Computed values

* rhombohedral Zn2HfSnO6 (space group R3), (11-20)-plane biaxial strain: -1.2%: PBEsol electron band mass 0.29 m0
* AgPO3 (space group Fd-3m): HSE06 calculated minimum vertical band gap 2.195 eV